Calculated properties

Zn2SiO4-III
functional: r2SCAN
lattice thermal conductivity in its best direction at 300 K by the Boltzmann equation in r2SCAN: 12.72 W/(m K)